First-principles data

At the PBEsol (partly with r2SCAN force constants) + T-matrix and Boltzmann transport level, S on O's site in wurtzite BeO in P63mc (neutral, 1e20 defects/cm³, 300 K, relaxation-time approximation) (remark: the same calculation in r2SCAN missed its lab check) shows a cut-off frequency below which phonon modes account for 50% of the lattice heat conduction of 8.2 THz and a MFP at the 50% point of the phonon thermal conductivity accumulation function of 64 nm.
At the LAK on r2SCAN geometries level, an O atom (bonded to 1 In and 2 Zn; to 2 In and 2 Zn without the defect; 3.50 Å from the defect) at an O vacancy (charge 0; the missing O was bonded to 1 In, 1 Ga and 1 Zn; nearest metals In at 1.4 Å, Zn at 1.9 Å, Zn at 2.7 Å, Ga at 3.1 Å and In at 3.4 Å) in amorphous In-Ga-Zn oxide (In:Ga:Zn = 4:2:3) (remark: such values missed their lab check; a learned potential made the glass) shows a ¹⁷O C_Q of 2.65 MHz.
At the scalar-relativistic r2SCAN level, a pair of neutral Ru and Pb atoms in vacuum (lowest-energy electronic solution found) shows a highest occupied one-electron energy level at an internuclear separation of 1.5 Å of -3.88 eV, a highest occupied one-electron energy level at an internuclear separation of 1.6 Å of -3.91 eV, a highest occupied one-electron energy level at an internuclear separation of 1.8 Å of -4.31 eV, a highest occupied one-electron energy level at an internuclear separation of 2 Å of -4.39 eV, a highest occupied one-electron energy level at an internuclear separation of 2.2 Å of -4.18 eV and a highest occupied one-electron energy level at an internuclear separation of 2.4 Å of -4.10 eV.
According to r2SCAN+rVV10//rev-vdW-DF2, the reaction 6 Al(C2H5)3(g) + 1/2 [ScCl3]2(g) → Al3Sc(s) + 3 Al(C2H5)2Cl(g) + 12 C2H4(g) + 6 H2(g) (remark: this method missed its lab check, putting depositions too far uphill) has an electronic reaction energy ΔEr of 11.77 eV, a ΔG at 200 °C with each gas at 1 bar of 1.27 eV, a ΔG at 300 °C with each gas at 1 bar of -0.57 eV and a ΔG at 400 °C with each gas at 1 bar of -2.39 eV.